Calculated properties

compound, space group, case, theory, remark, result
reaction Hf(MeCp)2(NH)* + H* → Hf(MeCp)(NH)* + MeCpH* on Hf/N-terminated HfN(100), -, MeCpH: 1-methylcyclopentadiene, r2SCAN+rVV10//rev-vdW-DF2, "the same calculation in rev-vdW-DF2 missed its lab check; an adsorbate's ring lies on the surface, and has nearly left its metal; the barrier may be far too high, as the path may not begin at the reactant's lowest pose; only an estimate, as no saddle converged", activation energy relative to the separately adsorbed reactants 1.68 eV
VN, "Fm-3m, No. 225", "in shear on (111) along [11-2], other stresses relaxed", DFT-r2SCAN, "in r2SCAN the structure is unstable, or nearly so, even before it's strained", d(V–N) of the most stretched bond at shear strain γ = 17.5% 2.133 Å; d(V–N) of the most stretched bond at shear strain γ = 21% 2.156 Å; d(V–N) of the most stretched bond at shear strain γ = 24.5% 2.182 Å; d(V–N) of the most stretched bond at shear strain γ = 28% 2.211 Å; d(V–N) of the most stretched bond at shear strain γ = 31.5% 2.243 Å; d(V–N) of the most stretched bond at shear strain γ = 35% 2.277 Å
In-Ga-O in the amorphous phase (In:Ga at. ratio 1:5), -, "O atom (bonded to 1 In and 2 Ga; 3.03 Å from the defect) at an O vacancy (charge 0; the missing O was bonded to 1 In and 2 Ga; nearest metals Ga at 1.5 Å, Ga at 1.7 Å, In at 2.2 Å, Ga at 3.5 Å and Ga at 3.6 Å)", DFT-r2SCAN, not checked against measurements; a learned potential made the glass; with the core hole its sign may differ, initial-state O 1s core-level binding energy shift relative to the O average in the defect-free film -0.15 eV; initial-state chemical shift of the O 1s XPS binding energy from the same atom's defect-free value 0.19 eV
amorphous Ga-Zn oxide (Ga:Zn = 5:1), -, "Ga atom (bonded to 4 O; to 5 O without the defect; 2.44 Å from the defect) at an O vacancy holding two H (charge 0; as two H on metals; the missing O was bonded to 3 Ga; nearest metals Ga at 1.9 Å, Ga at 2.1 Å, Ga at 2.6 Å, Ga at 3.0 Å and Ga at 3.4 Å)", LAK on r2SCAN geometries, such values missed their lab check; a learned potential made the glass, ⁷¹Ga quadrupole coupling C_Q (eQV_zz/h) -20.8 MHz
"low-k OSG Si-O scission by HF with H3PO4 (aqueous, cluster model Si(OSiH3)(CH3)2-OSiH3)", -, "3 further explicit waters, etchant at 1 mol/L, its parts already together, associative path", ωB97M-V/C-PCM//B3LYP-D4, this method missed its lab check, ΔG of the reactant complex vs. separated reactants (25 °C) 37.7 kJ mol⁻¹; Gibbs free energy of the first transition state (Si-F bond formation and H transfer) relative to the separated reactants at 25 °C 93.8 kJ mol⁻¹; G(adduct intermediate) − G(separated reactants) at 25 °C 92.4 kJ mol⁻¹; Gibbs energy ΔG of the post-reactive complex relative to the reactants at infinite separation (25 °C) 19.6 kJ mol⁻¹
monoclinic HfO2, -, "nitrogen incorporated on the oxygen sublattice next to zirconium incorporated on the hafnium sublattice (NO–ZrHf), charge 0, spin 1/2, on the O site with 3 Hf at a mean 2.08 Å, about C1 symmetry, nucleus: O with 1 Zr at 2.04 Å and 2 Hf at 2.05 to 2.15 Å, 2.79 Å from the atom with the most spin", r2SCAN on HSE06 geometries, this charge is never the stable one, local spin population from Voronoi analysis 0.036 electrons
TaC, "Fm-3m, No. 225", "isolated 0.22 nm thick (100) slab, 1 atomic layer, 300 K, current along [001]", PBEsol on rescaled r2SCAN geometries, not checked against measurements, G_ball/W (ΔEF = -0.2 eV) 2.13 G₀/nm; G_ball/W (ΔEF = -0.1 eV) 2.23 G₀/nm; G_ball/W (ΔEF = +0.1 eV) 2.73 G₀/nm; G_ball/W (ΔEF = +0.2 eV) 3.02 G₀/nm
α-quartz SiO2(0001) with 9.7 geminal silanols per nm², -, "one impact of a neutral 25 eV Ar atom, incident along the normal, aimed at a point 0.1 Å from the highest Si atom, on a line that passes 1.36 Å from O at the top and 1.42 Å from O 0.2 Å below the top, slab at 0 K, depths below the host's highest atom, negative above it", r2SCAN molecular dynamics, "the total energy wasn't well conserved; one trajectory, not a mean", ΔE_pot at 60.6 fs 12.93 eV; ΔE_pot at 84.6 fs 14.11 eV; ΔE_pot at 108.6 fs 12.98 eV; ΔE_pot at 132.6 fs 12.36 eV; ΔE_pot at 156.2 fs 9.61 eV; ΔE_pot at 197.2 fs 10.17 eV
the gas-phase dissociation Pt(OH)(hfac) → Pt(hfac) + OH, -, hfac: hexafluoroacetylacetonato, B2GP-PLYP-D3(BJ)//ωB97X-D3(BJ), not checked against measurements, dissociation energy at 0 K 3.45 eV
atomic B on the Mo/Si-terminated tetragonal MoSi2(110) surface, -, "1.9 B atoms/nm², most stable site", r2SCAN+rVV10 on rescaled rev-vdW-DF2 geometries, the same calculation in rev-vdW-DF2 missed its lab check on pure metals, E_ads(B) vs. BH3(g) − 3/2 H2(g) (exothermic if < 0) -0.28 eV
B_Si–H complex near the Si(001)/HfO2 interface, -, "3.1 Å into the Si from interface 1, the upper (001) face of Si against HfO2", DFT-HSE06, one site in one model; this method missed its lab check, "A_iso(29Si) of the atom with the highest spin population, q = -1 -239.3 MHz"
aqueous-phase In–N bond scission by HF + H3O⁺ in the InN model cluster In(NH2)2(NH3)-NHIn(NH2)2(NH3), -, "3 further explicit waters, etchant at 1 mol/L, its parts already together, an alternative to the lowest path found, direct path with no adduct", ωB97M-V/C-PCM//B3LYP-D4, "this method missed its lab check; the metal has fewer neighbors than in many solids, so may react far more easily than its film; the metal may hold too few waters; ωB97M-V's barriers on metals are below measured ones; forms with a further bridge, which can be much lower, were left out", largest free energy barrier at 25 °C measured from the reactants or any preceding minimum 87.2 kJ mol⁻¹
a-Si:H with 10 at.% H (H12Si108 model), -, "one Kr atom, at one cell's bottleneck, in a ring of 8 Si atoms, centred 2.17 Å from the nearest atom of the undisturbed glass, closest contact Kr to Si 2.82 Å", r2SCAN+rVV10, not checked against measurements; a learned potential made the glass; bonds of the glass change; a lower path may be missing, "gas permeation barrier, taken as the maximum insertion energy along the easiest path through the glass with respect to the free gas 5.50 eV; migration barrier from the lowest-energy site to the highest saddle point on the most favorable path through the glass 5.61 eV; ZPE correction to the activation energy of permeation 0.02 eV"
amorphous Al2O3 surface at a coverage of 7.2 OH per nm², -, "O atom (bonded to C and Si; one of 2 alike) of intact adsorbed (3-aminopropyl)triethoxysilane, coverage 0.45 per nm²", r2SCAN on r2SCAN+rVV10 geometries, "one small patch, and a learned potential made the glass; the surface is metastable, as it has a lower form", "ground-state partial charge on O from Bader analysis -1.41 e; net Bader charge of the core-ionized oxygen atom, core-hole charge included -0.79 e; adsorbate Bader electron gain in the core-hole state (overstates charge transfer) 0.07; initial-state O 1s CLS range over like atoms (max − min) 0.14 eV"
Mo_i in amorphous ZrSiO4, -, "charge +3, mean over cells' lowest sites", DFT-r2SCAN, this method missed its lab check; a learned potential made the glass, nearest-neighbor distance of Mo 2.02 Å
zinc-blende AlP, F-43m, "interstitial H, charge -1", DFT-r2SCAN, -, H self-force constant along the softest principal axis 2.4 eV/Å²; on-site IFC of H (intermediate axis) 3.2 eV/Å²; maximum principal value of the onsite force-constant tensor Φii of the hydrogen atom 3.8 eV/Å²
amorphous In-Ga-Zn oxide (In:Ga:Zn = 2:1:3), -, "O atom (bonded to 2 In and 1 Zn; 3.58 Å from the defect) at an O vacancy (charge 0; the missing O was bonded to 2 In and 1 Zn; nearest metals In at 1.7 Å, In at 2.2 Å, Zn at 2.4 Å, In at 3.0 Å and In at 3.1 Å)", DFT-r2SCAN, not checked against measurements; a learned potential made the glass; with the core hole its sign may differ, initial-state O 1s core-level binding energy shift relative to the O average in the defect-free film -0.50 eV; initial-state chemical shift of the O 1s XPS binding energy from the same atom's defect-free value 0.01 eV
the gas-phase silylation Sc(acac)3 + SiH4 → Sc(SiH3)(acac)2 + Hacac, -, "Hacac: acetylacetone (enol), acac: acetylacetonate", ωB97X-D3(BJ), -, length of the first reactant's scandium–oxygen bond undergoing reaction 2.09 Å; Mayer bond order (MBO) of the reactive Sc–O bond in the first reactant 0.92; atomic charge of Sc in the first reactant from Hirshfeld population analysis 0.54 e; separation between the H and Si atoms of the second reactant's reacting bond 1.48 Å; Mayer's bond order for the reacting hydrogen-silicon bond in the second-listed reactant 0.96
dissociation of adsorbed CH3CH2OH into adsorbed CH2CH2OH and H on I-precovered Mo(110) (5.3 I atoms per nm²), -, 1.12 nm² cell, optB88-vdW//rev-vdW-DF2, "the same calculation in rev-vdW-DF2 missed its lab check on clean surfaces' barriers; the layer rearranges into a higher form than its reference, and a lower one may exist; the barrier may be too high, as the path starts above the reactants' lowest state", activation energy from the adsorbed reactant 1.24 eV
CH3 loss from Al(CH3)3* to give Al(CH3)2* and CH3* on Ru(10-15) with a pre-existing adlayer of 7.4 CH3 per nm², -, 1.35 nm² cell, optB88-vdW//rev-vdW-DF2, "the same calculation in rev-vdW-DF2 missed its lab check on clean surfaces' barriers; the layer rearranges into a higher form than its reference, and a lower one may exist; any barrier to entering the layer is left out", "transition-state level on the energy profile, with the gas-phase reactant as zero -0.85 eV"
a free-standing (101) film of 6 cation layers cut from tetragonal (P42/nmc) ZrO2, -, "indexed on a 3.6 × 3.6 × 5.2 Å cell, with 2 H2O taken up on each face, doped with 1 La for Zr and 1 interstitial H per 45 Å² cell, dopants in the second cation layer", one-shot HSE06 on r2SCAN+rVV10 orbitals and geometries, not checked against measurements; sensitive to the arrangement of H; the k-mesh can miss a band edge, ionization energy of the surface near the dopants 7.65 eV; IE (face away from the dopants) 7.61 eV; dopant-side electron affinity 2.02 eV; depth of the conduction band minimum below the vacuum level of the far face 1.98 eV; calculated band-gap energy (counting any surface states) 5.6 eV
"ZrO2 in the tetragonal P42/nmc structure with Na replacing 6.25% of the cations, charge-balanced by vacancies on 4.69% of the O sites", -, "stress-free, one quasi-random Zr30Na2O61 cell", DFT-HSE06, "not checked against measurements; the tetragonal cell is distorted, and is tetragonal only on average", average high-frequency dielectric constant ε∞ 4.52
gaseous Si(OH)2, -, name: dihydroxosilicon, binary-encounter-Bethe (BEB) theory on Hartree-Fock orbitals with an ωB97M-V threshold, this method missed its lab check, maximum total EI cross section 6.37 Å²
Ni substituting for Cu at the Σ5 (310)[001] symmetric tilt grain boundary in fcc Cu, -, "one Ni atom per 0.20 nm² of boundary, pulled along its normal at 0 K with the lateral lattice held, 40-site bicrystal 3.6 Å across at its narrowest with boundaries 12 Å apart", RPBE, "not checked against measurements; the boundary hardly binds this guest, so it's unlikely to reach this coverage; usually a few % past an instability", theoretical tensile strength (peak normal stress) 12.7 GPa
"initially bare Si(100), with buckled dimers (p(2×2)), then modified (added H: 1.7 per nm²)", -, "recoil ejection of H from the surface, kick along the outward normal to the H atom, which has 1 H-Si bond to the surface and is outermost, 1.18 nm² cell at 0 K, one trajectory after a recoil of 3.689 eV", r2SCAN molecular dynamics, -, upward displacement of the H atom at 2.14 fs 0.53 Å; upward displacement of the H atom at 4.95 fs 1.05 Å; upward displacement of the H atom at 9.16 fs 1.56 Å; upward displacement of the H atom at 15.16 fs 2.06 Å
amorphous In-Ga-Zn-O (In:Ga:Zn = 1:3:6), -, "O atom (bonded to 1 Ga and 2 Zn; 2.94 Å from the defect) at interstitial H (charge +1; as a hydroxyl; nearest metals Zn at 2.5 Å, Zn at 2.5 Å, Zn at 2.6 Å, Ga at 3.1 Å and In at 3.6 Å)", DFT-r2SCAN, such values missed their lab check; a learned potential made the glass; includes a lasting rearrangement of the glass, ¹⁷O quadrupolar coupling constant C_Q 4.53 MHz; electric-field-gradient (EFG) asymmetry η 0.76
"tellurium-doped diamond (Fd-3m, 0.781% of C sites substituted, 1.4×10²¹ cm⁻³)", -, "periodic array of neutral dopants, at the undoped r2SCAN lattice, site symmetry 3m, no spin-orbit coupling", TASK on r2SCAN geometries, "not checked against measurements; another form is close in energy, and other methods may prefer it", "doped-to-undoped conduction band velocity ratio at the filling level for one electron per dopant, corrected for supercell band folding 0.93; Bloch character of the unfolded conduction band at the filling level for one electron per dopant atom 74 %; Te character of the CB (at EF for 1 e⁻ per dopant) 10 %; projection of the pristine host conduction band onto the atom the dopant replaces, at the Fermi energy assuming one electron per dopant 0.8 %"
Ni solute atom in the Σ7 (321)/[-111] symmetric tilt GB in face-centred cubic Rh, -, "substituting for Rh 0.5 Å from the boundary plane, one solute atom per 0.81 nm²", DFT-r2SCAN, this method missed its lab check, segregation energy relative to a substitutional site in bulk Rh (negative = favorable segregation) -0.23 eV
gaseous TeMe(NEt2), -, name: (diethylamido)(methyl)tellurium, G0W0@ωB97X-D3(BJ)//ωB97X-D3(BJ), not checked against measurements, "ionisation energy of occupied level 14, counted from the highest, degenerate levels grouped 20.1 eV; ionisation energy of occupied level 15, counted from the highest, degenerate levels grouped 20.1 eV; ionisation energy of occupied level 16, counted from the highest, degenerate levels grouped 22.7 eV; ionisation energy of occupied level 17, counted from the highest, degenerate levels grouped 22.9 eV; ionisation energy of occupied level 18, counted from the highest, degenerate levels grouped 24.4 eV; ionisation energy of occupied level 19, counted from the highest, degenerate levels grouped 27.5 eV"
4H-SiC, -, "vanadium incorporated on the silicon sublattice, 4H polytype, charge +1, on the Si site with 4 C at 1.89 to 1.90 Å, atom: Si with 4 C at 1.87 to 1.91 Å, 3.1 Å from the defect", DFT-r2SCAN, -, ground-state q_Bader(Si) 2.73 e; shift in the QTAIM atomic charge of Si from its value in the defect-free crystal -0.01 e
interstitial O near the interface of orthorhombic Hf0.5Zr0.5O2(100) on amorphous SiO2, -, "1.0 Å into the amorphous SiO2 from interface 2, bonded to 1 O at charge +2, bonded to 1 Hf + 1 Si at charge -2", DFT-r2SCAN, one site in one model; a metastable level in HSE06; includes a wider rearrangement of the stack; the defect moves or rebonds away from this site; its depth differs with its charge; the same calculation in HSE06 missed its lab check, "E(+2/+1) − Ev, orthorhombic Hf0.5Zr0.5O2 1.59 eV; E(0/-1) − Ev, orthorhombic Hf0.5Zr0.5O2 1.70 eV; E(-1/-2) − Ev, orthorhombic Hf0.5Zr0.5O2 0.83 eV"
A-type La2O3, -, "cobalt incorporated on the lanthanum sublattice (CoLa), charge -2, spin 1, about C1 symmetry, nucleus: O with 1 Co at 2.29 Å and 5 La at 2.54 to 2.84 Å, 2.29 Å from the atom with the most spin", r2SCAN on HSE06 geometries, in a test radical the isotropic part was over 25% off the all-electron value, "isotropic ¹⁷O HFCC -14.1 MHz; axial component of the ¹⁷O hyperfine tensor, (A∥ − A_iso)/2 -3.76 MHz"